First-principles data

Compound  Space group  System  Method  Remark  Result  observed
D022 TiAl3  -  lead-on-aluminum substitution (site 1 of 2), substituted fraction x = 1/27  HSE06 hybrid DFT  doubtful: it includes the strain energy of another functional's geometry  ΔE_sub 1.53 eV  -
C2 Mo3 N2 Ti1  No. 156  neutral molybdenum-site vacancy (site 3 of 3), cell size N_atoms = 32  r2SCAN meta-GGA  -  near-Fermi-level density of states (DOS, window half-width ≈ 0.4 eV) 0.337 states/eV per atom; spin polarisation near the Fermi level 11.01 %; total magnetic moment per cell 3.071 μB; largest local spin magnetic moment μ_spin 0.445 μB  -
Ta2AgAl3  P63/mmc  -  r2SCAN meta-GGA  -  near-Fermi-level density of states (DOS, window half-width ≈ 0.4 eV) 0.250 states/eV per atom  -
Na2InBiI6 (sodium indium bismuth iodide)  No. 146  neutral indium-on-sodium antisite defect (site 1 of 2), cell size N_atoms = 40  HSE06 hybrid DFT  -  calculated largest eigenvalue gap in the neighborhood of the Fermi level 2.067 eV; calculated electronic gap between occupied and empty levels 2.067 eV  -
As2 Ge1 Te4  No. 166  -  r2SCAN+rVV10  -  unit cell dimension a 4.087 Å; unit-cell edge length c 40.42 Å  a = 4.083, c = 40.38 Å (trigonal)
TiCuB (titanium copper boride)  No. 63  gallium-on-boron substitution, substituted fraction x = 1/10  SOGGA  -  near-Fermi-level density of states (DOS, window half-width ≈ 0.4 eV) 0.342 states/eV per atom  -
Cl6 Rb2 Te1  No. 87  (101) facet, 17.7 Å thick film  DFT-LDA  -  valence band maximum below the vacuum level 6.40 eV  -
Ba-In-Ga-Sn compound Ba2In3Ga4Sn  No. 21  lithium-on-gallium substitution (site 2 of 3), substituted fraction x = 1/12  DFT (PBEsol)  -  near-Fermi-level density of states (DOS, window half-width ≈ 0.4 eV) 0.325 states/eV per atom  -
In3GaSe4  Cm  sheet, 2 layers  DFT-LDA  -  directionally averaged hole effective mass (harmonic mean) 2.336 mₑ  -
Ni-Cu compound NiCu3  No. 123  (110) facet, 3.5 Å thick film  HSE06 hybrid DFT  doubtful  E_vac − EF 4.60 eV  -
KPbP (potassium lead phosphide)  No. 186  carbon-on-phosphorus substitution, 25% C doping  MS-PBEl  -  calculated electronic gap between occupied and empty levels 0.000 eV  -
ordered PtS0.5Se1.5  No. 156  neutral sulfur-site vacancy, cell size N_atoms = 24  rev-vdW-DF2  -  near-Fermi-level density of states (DOS, window half-width ≈ 0.4 eV) 0.326 states/eV per atom  -
Ta-Ni compound Ta5Ni8  No. 166  (10-11) facet, 12.2 Å thick film  DFT (PBEsol)  -  near-Fermi-level density of states (DOS, window half-width ≈ 0.2 eV) 0.927 states/eV per atom  -
Cu2 Hg1 S2 Se2 Si1  No. 42  -  DFT (PBEsol)  -  bulk elastic modulus 75 GPa  -
Hf2 S2 Se4 Ta1  No. 156  -  mBEEF  -  near-Fermi-level density of states (DOS, window half-width ≈ 0.4 eV) 0.262 states/eV per atom  -
ordered MoS1.4Se0.2Te0.4  -  iodine-on-tellurium substitution (site 2 of 2) in a sheet, 25% I doping  WC  -  total magnetic moment per cell 1.001 μB; largest local spin magnetic moment μ_spin 0.289 μB  -
Fe2Ni7  P-62m  Cu substituting for Fe, 1 in 6  DFT (PBEsol)  -  unit cell dimension a 6.744 Å; unit-cell edge length c 2.434 Å; average distance from the dopant site to its 11 nearest neighbors 2.450 Å; volume change per atom 0.032 %  -
ordered GaTe0.25S0.75  No. 8  free-standing 2D crystal, 1 monolayer  r2SCAN+D3(BJ)  doubtful  EA 3.50 eV  -
TiPdSi (titanium palladium silicide)  No. 62  magnesium-on-titanium substitution, substituted fraction x = 1/8  HSE06 hybrid DFT  doubtful: it includes the strain energy of another functional's geometry  ΔE_sub 1.42 eV  -
Hf-Ti-Cu compound HfTiCu  No. 107  (110) facet, 6.4 Å thick film  PET-OMat-S (machine-learned potential)  -  specific surface energy 1.81 J/m^2  -
InCrO3 (indium chromium oxide)  No. 148  (10-11) facet, 8.6 Å thick film  HISS  -  largest local spin magnetic moment μ_spin 2.553 μB  -
Fe-Ga compound Fe8Ga  No. 139  (110) facet, 17.9 Å thick film  r2SCAN meta-GGA  -  net magnetization 2.35 μ_B/atom  -
Al6 As5 P1  No. 5  (100) facet, 17.9 Å thick film  TASK  -  EA 3.96 eV  -
MgCr4S8 (magnesium chromium sulfide)  No. 166  iron-on-chromium substitution (site 2 of 2), substituted fraction x = 1/8  MACE-MPA-0 (machine-learned potential)  -  ΔE_sub 1.02 eV  -